Computed values

r²SCAN+U+rVV10 run on Cr2CaF12 (P-1, #2) finished: electric field gradient (EFG) Vzz at calcium nuclei = -1.55 ×10²¹ V/m², asymmetry parameter η of the Ca EFG tensor = 0.95, Ca quadrupolar coupling constant CQ (absolute value) = 1.53 MHz, highest ν_NQR(Ca) = 0.297 MHz, electric field gradient (EFG) Vzz at chromium nuclei = 10.2 ×10²¹ V/m², asymmetry parameter η of the Cr EFG tensor = 0.64